[MACE-MPA-0 (machine-learned potential)] Cu2Ca4SO5 [C2/m]: incompressibility = 82 GPa
[HSE] chalcopyrite CdGeP2: incompressibility = 75 GPa